crystal, symmetry, method, remark, highest Γ-point phonon frequency [cm⁻¹]
YGeBi, "Cmcm, No. 63", SevenNet-0 (machine-learned potential), without LO-TO splitting, 136
Nb2TiVO8, Imm2, PBEsol, without LO-TO splitting, 718
Ta4Ga2C, Pbam, MACE-MPA-0 (machine-learned potential), without LO-TO splitting, 455
Y5PdTe4, "I4/m, No. 87", PBEsol, without LO-TO splitting, 175
Zr4FeAg, "P4/mcc, No. 124", EAM (force field), doubtful: it relaxed to a cell whose proportions differ from the given one's by over 8%; without LO-TO splitting, 254
Pd4BiAs3, "Imm2, No. 44", PBEsol, without LO-TO splitting, 237
Fe3Si4, "C2/m, No. 12", PBEsol, without LO-TO splitting, 441
Cd4HgSeTe4, Cm, PET-MAD-S 1.6 (machine-learned potential), without LO-TO splitting, 177
Ba3AuAg3, "C2/m, No. 12", PBEsol, without LO-TO splitting, 147
BaCaAs2, "P-6m2, No. 187", PET-OMAD-S (machine-learned potential), without LO-TO splitting, 217
Ta5VMo4, P4/mmm, PBEsol, without LO-TO splitting, 252
Co5Pd2, C2/m, PET-OMat-S (machine-learned potential), without LO-TO splitting, 255
Mn2CoAl, "P4mm, No. 99", SevenNet-l3i5 (machine-learned potential), without LO-TO splitting, 349
Ta3MoGa2C2, "P3m1, No. 156", PET-MAD-S 1.6 (machine-learned potential), without LO-TO splitting, 616
Nb2WTiO8, "Cmmm, No. 65", PET-OMAD-S (machine-learned potential), without LO-TO splitting, 704
PbCdI4, C2/m, rVV10, without LO-TO splitting, 118
BaSr3S4, "P4/mmm, No. 123", PBEsol, without LO-TO splitting, 252
NaCrSe2, "R3m, No. 160", PBEsol, without LO-TO splitting, 266
SrGa5, "P6/mmm, No. 191", PBEsol, without LO-TO splitting, 177
Mg3ZnGa4, Immm, MACE-MPA-0 (machine-learned potential), without LO-TO splitting, 218
Mg5Pd6Sn, "P2/m, No. 10", PBEsol, without LO-TO splitting, 292
ZrNiCuSi2, "I-4m2, No. 119", SevenNet-l3i5 (machine-learned potential), without LO-TO splitting, 496
Co4PtAl5, P4/mmm, r²SCAN, without LO-TO splitting, 423
CsAgCdTe2, "I-4m2, No. 119", PET-OMAD-S (machine-learned potential), without LO-TO splitting, 142